Within DFT-PBEsol, a (100)-oriented surface of tetragonal Al2 Ga2 Mg1 (#139) (film thickness 4.1 Å) (remark: doubtful) is found to have a density of states N(E) averaged over approximately EF ± 0.2 eV of 0.430 states/eV per atom.
Within SevenNet-0 (machine-learned potential), monoclinic Mo3 S4 Se4 Ta1 (#6) (remark: doubtful: it includes the strain energy of another functional's geometry) is found to have a ΔHf of -0.83 eV per atom.
hexagonal Fe1 Ga3 Sc3 Sn2 (#189) was studied in DFT-PBEsol, where its calculated band gap equals 0.00 eV.
Within DFT-HSE06, a (001)-oriented surface of tetragonal Fe1 Pt2 (#139) (film thickness 11.3 Å) (remark: doubtful) is found to have an electron work function of 5.15 eV.
Within DFT-HSE06, a (100)-oriented surface of orthorhombic perovskite LaYO₃ (film thickness 9.1 Å) is found to have a specific surface energy of 1.05 J/m2.
Within MACE-MPA-0 (machine-learned potential), orthorhombic Al5 Ba1 Pd2 (#71) (remark: without LO-TO splitting) is found to have a maximum zone-center phonon frequency (no LO-TO splitting) of 394 cm⁻¹.
Within DFT-r2SCAN, cubic Ir1 Mn1 Sn1 (#216) is found to have a density of states N(E) averaged over approximately EF ± 0.4 eV of 0.652 states/eV per atom, a DOS spin polarization near EF of -30.86 %, a GH of 32.94 GPa, a VRH-averaged elastic modulus E of 91.08 GPa, an elastic tensor component C11 of 174.3 GPa and an elastic tensor component C12 of 106.9 GPa.
Within rev-vdW-DF2, a neutral vanadium-site vacancy in trigonal C6 Nb1 Ta4 V1 (#164) (48-site supercell) is found to have a density of states N(E) averaged over approximately EF ± 0.4 eV of 0.347 states/eV per atom.
Cu incorporated on the Co sublattice in cubic Al1 Co2 Mn1 (#225) (with 25% copper) was studied in DFT-r2SCAN, where its density of states N(E) averaged over approximately EF ± 0.4 eV equals 0.346 states/eV per atom, its DOS spin polarization near EF equals 31.24 %, its net magnetic moment of the simulation cell (spin only) equals 9.982 μ_B and its maximum atom-resolved spin moment equals 3.338 μ_B.
A neutral Sb vacancy in La5Ge2Sb (Fmmm) (32-atom cell, from the pure elements) was studied in PET-OMat-S (machine-learned potential), where its energy of formation equals 3.61 eV.
Within r2SCAN+SOC, a neutral Zr-site vacancy in hexagonal N1 Zn1 Zr2 (#194) (32-site supercell) is found to have a density of states N(E) averaged over approximately EF ± 0.4 eV of 0.476 states/eV per atom.
Within DFT-PBEsol, tetragonal Sn3 Yb5 (#140) (remark: doubtful: it relaxed to a cell whose proportions differ from the given one's by over 8%) is found to have a density of states N(E) averaged over approximately EF ± 0.4 eV of 8.527 states/eV per atom.
Within PBEsol0, a neutral As-site vacancy (next to 3 Al and 1 In) in trigonal Al3 As2 In1 P2 (#156) (72-site supercell) (remark: doubtful) is found to have a calculated largest energy gap near the Fermi level of 0.876 eV, a calculated energy separation between the highest filled and lowest empty states of 0.876 eV and a net magnetic moment of the simulation cell (spin only) of 1 μ_B.
Within DFT-r2SCAN, orthorhombic As1 Ga2 In1 P2 (#25) is found to have a calculated band gap of 1.14 eV.
Within DFT-PBEsol, a (010)-oriented surface of orthorhombic Fr1 I3 Zn1 (#36) (film thickness 22.1 Å) is found to have a specific surface energy of 0.06 J/m2.
Within WC, hexagonal Ag1 Al1 Y1 (#189) is found to have a density of states N(E) averaged over approximately EF ± 0.2 eV of 0.631 states/eV per atom.